rearranged form of bare monoclinic HfO2(001), after adsorbing 5.7 HF per nm², removal of one surface atom as H2O(g), 1.05 nm² cell by RPBE//r²SCAN+rVV10 (remark: not checked against measurements; a rebuilt layer, which a real surface needn't reach; an upper bound) -> energy cost of removal at the easiest site found, with any ligands abstracted from the surface 0.84 eV
clean (100) surface of TiN, reaction Ru(EtCp)(dmpd) → Ru(EtCp)* + dmpd* (Ru(EtCp)(dmpd) = (2,4-dimethylpentadienyl)(ethylcyclopentadienyl)ruthenium) at a full inhibitor layer of acetylacetone (enol) (bound by Hacac → C5H7O2* + ½ H2; 3.4 per nm²), less one molecule per cell,, A = 1.78 nm², P = 10 Pa by transition-state theory on r²SCAN+rVV10 (remark: not checked against measurements; from a constrained structure, not a true saddle; its electronic state is in doubt; with estimated vibrations) -> activation energy for reaction out of the adsorbed state from the Arrhenius equation at 250 °C 4.93 eV, base-10 logarithm of the Arrhenius A factor for reaction from the adsorbed precursor state in s⁻¹ at 250 °C 13.6, log10 of the surface reaction rate constant relative to the adsorbed state, k in s⁻¹, T = 250 °C -34.0
β-phase Si3N4 (0001) surface functionalized with NH2 at 6.0 groups/nm² and NH at 6.0 groups/nm², etch step (*N)2(*NH)SiH + HF(g) + H2O(g) → (*N)2(*NH)SiF + H2(g) + H2O(g) (HF replacing H, with H2O as the proton's relay), computational cell spanning 1.50 nm² in the surface plane by r²SCAN+rVV10 (remark: this method missed its lab check on barriers; a higher saddle may lie on the way) -> intrinsic activation barrier (referenced to the adsorbed reactants) 1.92 eV, E(TS) − E(separated reactants) 0.58 eV, E(TS) − E(adsorbed products) 2.73 eV
As in place of one Ru atom 4.2 Å below the Ru(0001) surface by rev-vdW-DF2 -> vertical position of As above the clean surface's outermost atoms -4.21 Å, shift of As from its lattice site 0.02 Å, minimum As–Ru interatomic distance 2.67 Å, net Bader charge of As -0.08 e, maximum host-atom displacement 0.05 Å
OH-terminated α-cristobalite SiO2(101) bearing 4.9 single Si–OH groups per square nanometer, O atom (in C8H12HfNO2; bonded to C and Hf; accepting an H bond from O; one of 2 alike) of the adsorbed product of the step O-Hf(C5H5)(NMe2)2* + HCOOH → O-Hf(C5H5)(NMe2)(O2CH)* + HNMe2 (earlier: HfCp(NMe2)3 binds at O-H and loses NMe2 as HNMe2), surface coverage 0.61 nm⁻² by r²SCAN+rVV10 (remark: the product may have lower forms) -> O–C bond length 1.26 Å, O–Hf bond length 2.35 Å, H-to-acceptor distance in the hydrogen bond received from oxygen 1.75 Å, vertical distance above the highest heavy atom of the adsorbate-free surface 1.5 Å
a-In–Ga–Zn–O with cation ratio In:Ga:Zn = 1:3:2, 17 O atoms (those within 4 Å of the defect) at an O vacancy holding two H (charge 0; as two H on metals; the missing O was bonded to 1 In, 1 Ga and 2 Zn; nearest metals Zn at 1.7 Å, Ga at 1.9 Å, Zn at 2.3 Å, In at 2.4 Å and Zn at 3.5 Å) by r²SCAN (remark: not checked against measurements; a learned potential made the glass) -> mean O 1s binding energy shift in the initial-state approximation, relative to the same atoms without the defect 0.03 eV
reaction Si(NH2)3(NHCH3) + H2O → CH3(NH2) + Si(OH)(NH2)3 in aqueous solution, pure water as a continuum only, non-dissociated solutes at 1 mol/L by LC-ωPBE-D3(BJ)/SMD//B3LYP-D4 (remark: checked against only a few measurements) -> reaction Gibbs energy ΔrG at 25 °C -53.8 kJ mol⁻¹
LuNi2Si2 in #139 by RPBE + Boltzmann transport (remark: the same calculation in r2SCAN missed its lab check) -> phonon-limited electrical resistivity along a at 373 K 27.4 micro-ohm cm, electrical resistivity due to phonon scattering at 373 K, current along c 14.9 micro-ohm cm, direction-averaged phonon-limited resistivity at 373 K 21.4 micro-ohm cm
clean tungsten (110) surface, ordered monolayer of the carboxylic acid C11H5F17O2 (R-COOH → RCOO* + ½ H2, R = 1H,1H,2H,2H-perfluorodecyl), 1-molecule cell, 2.83 molecules/nm² by rev-vdW-DF2 (remark: this kind of calculation missed its lab check; such changes were mostly too negative) -> coating-induced work function change -0.92 eV
pristine Mo(110), reaction Ru(tmm)(CO)3 → C7H5O3Ru* + H* (by C-H scission; Ru(tmm)(CO)3 = tricarbonyl(trimethylenemethane)ruthenium) at a full inhibitor layer of butanethiol (bound by BuSH → C4H9S* + ½ H2; 5.9 per nm²), A = 1.54 nm², P = 10 Pa by transition-state theory on rev-vdW-DF2//r²SCAN+rVV10 (remark: not checked against measurements; from a constrained structure, not a true saddle; the inhibitors move aside, over an unknown barrier; with estimated vibrations) -> log10 of the surface reaction rate constant relative to the adsorbed state, k in s⁻¹, T = 250 °C -24.0
gas-phase dissociative electron attachment e⁻ + GaHMeCl → GaMeCl + H⁻ by PBE0-D3(BJ)//ωB97X-D3(BJ) (remark: not checked against measurements) -> reaction threshold energy from thermochemistry at 0 K 2.59 eV
gaseous MnCp, name: (cyclopentadienyl)manganese by binary-encounter-Bethe (BEB) theory on Hartree-Fock orbitals with an ωB97M-V threshold (remark: not checked against measurements; Hartree-Fock's electronic state may differ from DFT's) -> peak electron-impact total ionization cross section (TICS) 14.4 Å², position of the maximum in the electron ionisation cross-section 70 eV
clean (010) facet of β-Ga2O3, reaction Ga* + 3 HCl(g) + PMe3(g) → Ga vacancy holding 3 H + GaCl3(PMe3)(g) at a top Ga atom (originally bonded to 3 O), simulation cell with a 1.37 nm² cross-section parallel to the surface by RPBE//r²SCAN+rVV10 (remark: not checked against measurements; the surface is metastable, as it has a lower form) -> overall reaction energy, normalised to the number of atoms removed -5.10 eV
wet-etch reaction in which aqueous F⁻ breaks the Si-H bond of a Si(GeH3)(SiH3)(OH)-H cluster modeling SiGe, plus 3 explicit H2O, etchant conc. 1 M, proceeding associatively by PBE0-D3(BJ)/SMD//B3LYP-D4 (remark: this method missed its lab check) -> relative Gibbs energy of the pre-reactive complex (25 °C, separated reactants as zero) 17.9 kJ mol⁻¹, free energy of the Si–F bond-forming transition state TS1 relative to the isolated reactants at 25 °C 46.9 kJ mol⁻¹, G_rel of the 1st intermediate (adduct, T = 25 °C, referenced to separated reactants) 29.1 kJ mol⁻¹, Gibbs energy of the 2nd intermediate with respect to the infinitely separated reactants at 25 °C (bond ruptured, new group attached to the centre) 83.1 kJ mol⁻¹, relative free energy of TS3 (2 H transfers, 25 °C, isolated reactants = 0) 78.5 kJ mol⁻¹, Gibbs energy ΔG of the post-reactive complex relative to the reactants at infinite separation (25 °C) -33.9 kJ mol⁻¹
Si dangling bond with two Si back bonds and one O back bond near the Si(001)/Al2O3 interface after Cl addition, at a depth of 0.6 Å in Si, measured from interface 2 between its lower (001) face and Al2O3 by HISS (remark: one site in one model; the site was built around H, so may be tight; a lower structure may be missing; not checked against measurements) -> energy of the passivation reaction with respect to free Cl2 molecules, for a Fermi level at the center of the Si bandgap (negative values exothermic) -2.98 eV, ΔE_pass (from HCl, 1/2 H2 released, EF at Si midgap, negative if exothermic) -1.96 eV
reaction Rh(hfac)* + O* → Rh* + CF3C(O)2CHC(CF3)O* on Rh(111), hfac: hexafluoroacetylacetonate by optB88-vdW//rev-vdW-DF2 (remark: the same calculation in rev-vdW-DF2 missed its lab check; the saddle is only one stage's, and another may be higher; DFT didn't follow the whole path) -> E_act vs. separately adsorbed reactants 1.49 eV
the reaction CHCHCHCC* → CHCHCH* + C2* on Si-terminated CoSi2(111) by harmonic transition-state theory on r²SCAN+rVV10//rev-vdW-DF2 (remark: the same calculation in rev-vdW-DF2 missed its lab check on barriers) -> decadic logarithm of the forward rate coefficient in s⁻¹ at 200 °C 0.3, decadic logarithm of the forward rate coefficient in s⁻¹ at 300 °C 2.6, decadic logarithm of the forward rate coefficient in s⁻¹ at 400 °C 4.1, log10 kb (s⁻¹ per site, unit coverages) at 300 °C 6.0
reaction of the F⁻ ion with Si(SiH3)(OH)2-H (a cluster model of Si) in water that breaks the Si-H bond, microsolvated by 3 extra waters, 1 mol/L etchant, associative route, not the most favorable path found by ωB97M-V/C-PCM//B3LYP-D4 (remark: this method missed its lab check) -> Gibbs free energy barrier at 25 °C (largest rise from the reactants or any preceding minimum) 61.2 kJ mol⁻¹
rutile TiO2 with 1 Zr for Ti in 8 formula units, stress-free, space group C2/m, the ideal rutile cell's axes a ≤ b by LDA (remark: not checked against measurements) -> unit cell parameter a 4.589 Å, length of lattice vector b 4.589 Å, cell parameter along the c axis 2.960 Å, volume per f.u. 31.17 Å3, maximum lattice angle deviation from 90° 0.5 degrees
ZnO in #186, basal 90° Shockley partial, dislocation with 1/3⟨1-100⟩ Burgers vector on the (0001) slip plane, line parallel to ⟨11-20⟩, core configuration of lowest energy found, periodic dipoles with 15 Å between cores by r²SCAN (remark: not checked against measurements; the cell has little or no gap, so it may not be converged; a split core, whose energy depends on the cell) -> dislocation core energy per unit length (core radius rc = b), average of the O and Zn cores 0.460 eV/Å, total energy per unit length of dislocation line, E_core + Eel + ESF, O/Zn core average 0.737 eV/Å
the gas-phase dissociation AlMe2(SMe)⁺ → AlMe(SMe) + CH3⁺ by ωB97M-V//ωB97X-D3(BJ) (remark: not checked against measurements) -> dissociation energy at 0 K 4.77 eV
Ge, point defect O_i, at the measured lattice, charge 0, C1 but nearly C2 symmetry, local vibrational mode: the 2nd highest of 2 by r²SCAN -> harmonic frequency 430 cm^-1, vibrational wavenumber in the harmonic approximation using a cell with 64 sites and a single k point 428 cm^-1, harmonic vibrational frequency with ¹⁸O substituted for ¹⁶O at the defect O atom 417 cm^-1
gaseous V(NMe2), name: (dimethylamido)vanadium by PBE0-D3(BJ)//ωB97X-D3(BJ) (remark: not checked against measurements) -> ionisation energy (vertical) 6.29 eV, adiabatic IP 6.18 eV, vertical electron affinity (VEA) 0.39 eV, adiabatic electron affinity 0.44 eV, VDE of the anion 0.46 eV
Ir in #225, cleavage on the (111) plane, interlayer spacing 2.22 Å at the cleavage plane by r²SCAN -> rigid decohesion energy at an opening of 1.4 Å 4.179 J/m2, rigid decohesion energy at an opening of 1.9 Å 4.697 J/m2, rigid decohesion energy at an opening of 2.6 Å 4.983 J/m2, rigid decohesion energy at an opening of 3.6 Å 5.095 J/m2, ideal work of separation (rigid, fully separated) 5.127 J/m2
ZnInGaO4 in #160, point defect Fe_Zn, ordered configuration, +1 charge state, 5 unpaired spins, carrier scattering excluded, defect density 1e20 cm⁻³ by r²SCAN + T-matrix and Boltzmann transport (remark: this method missed its lab check on dopants that give free carriers; the defect's scattering is probably a little low; leaves out scattering by the defect's spin or reorientation; the real, disordered material conducts heat much less well) -> average inverse relaxation time for phonon-defect scattering at 0.5 THz 0.0028 ns⁻¹, average inverse relaxation time for phonon-defect scattering at 1 THz 0.041 ns⁻¹, average inverse relaxation time for phonon-defect scattering at 1.5 THz 0.26 ns⁻¹, average inverse relaxation time for phonon-defect scattering at 2 THz 1.2 ns⁻¹, average inverse relaxation time for phonon-defect scattering at 3 THz 15 ns⁻¹, average inverse relaxation time for phonon-defect scattering at 4 THz 17 ns⁻¹
InGaZnO4:Nb (R3m, 25% substitution on the In site, [Nb] = 3.1×10²¹ cm⁻³), crystal with Ga and Zn in separate layers, periodic array of neutral dopants, at the undoped r2SCAN lattice, site symmetry 3m, no spin-orbit coupling by TASK on r²SCAN geometries (remark: not checked against measurements; another form is close in energy, and other methods may prefer it; dopant states pin the Fermi level, so the carrier count is an estimate) -> band velocity relative to the undoped band's (corrected for the array's band folding, conduction band, at the level that 0.5 electrons per dopant would reach) 0.93, spectral weight kept by the unfolded band (conduction band, at the level that 0.5 electrons per dopant would reach) 83 %, share of the band on Nb (conduction band, at the level that 0.5 electrons per dopant would reach) 9.5 %, share of the band on the replaced atom before doping (conduction band, at the level that 0.5 electrons per dopant would reach) 5.9 %
adsorbate-free TiN(100) paired with non-crystalline SiO2 bearing 4.1 OH per square nanometre, initial uptake of MoCl5 after the inhibitor hexafluoroacetylacetone (enol) (100 Pa; a layer with a one-molecule gap in each cell wherever it stays), partial pressure of the precursor: 10 Pa by transition-state theory on rev-vdW-DF2//r²SCAN+rVV10 (no better than guessing on published processes) (remark: this method missed its lab check on sticking probabilities; first steps on ideal surfaces, not a film's selectivity; one patch of a glass that a learned potential made; the slab has a lower form; this approach missed its lab check on selectivity; uptake on SiO2 may be too low; uptake on TiN(100) may be too high) -> log₁₀ of the uptake selectivity ratio, TiN(100) over SiO2, at 250 °C 2.0, log₁₀ of the uptake selectivity ratio, TiN(100) over SiO2, at 400 °C 2.5, log₁₀ of the uptake selectivity ratio, TiN(100) over SiO2, at 550 °C 2.8
OH-terminated m-ZrO2(-111) (4.5 bridging OH nm⁻²), C atom (in C3H7Cl2Si; bonded to 2 H and 2 C) of reacted Si(nPr)Cl3 (split into C3H7Cl2Si (on O and Zr) and Cl (on Zr)), surface coverage 0.75 nm⁻² by HSE06 ΔSCF on r²SCAN+rVV10 geometries (remark: its lab check passed, but had no case like this; other products may be lower) -> C 1s XPS binding energy referred to the vacuum level of the surface before adsorption and calibrated to a single measured peak 289.19 eV
gaseous WI2, name: tungsten diiodide by ωB97X-D3(BJ) -> zero-point energy EZP 0.029 eV
Heusler ScNi2Ga by r²SCAN + spin-orbit coupling (remark: not checked against measurements) -> Sharvin conductance per unit area through the (001) plane 0.756 ×10¹⁵ S/m², Sharvin conductance per unit area through the (110) plane 0.862 ×10¹⁵ S/m², Sharvin conductance per unit area through the (111) plane 0.931 ×10¹⁵ S/m², orientation-averaged ballistic conductance per unit area 0.856 ×10¹⁵ S/m²
bixbyite Sc2O3, point defect Cl_O by HSE06 (remark: this method missed its lab check on levels) -> zero-phonon energy for hole capture at a centre of charge 0 5.07 eV, Franck–Condon relaxation energy on hole trapping by the 0 charge state 1.12 eV, average phonon energy for hole capture in charge state 0 62 meV, lower limit of the Huang-Rhys parameter for hole capture at q = 0 18.1, classical NMP hole-capture barrier (initial charge state 0) 3.49 eV, PL peak position for radiative hole capture by the 0 charge state 3.95 eV
gaseous Ni(MeCp)(OH)⁻, doublet, anion of: hydroxo(methylcyclopentadienyl)nickel by ωB97X-D3(BJ) -> zero-point energy EZP 3.327 eV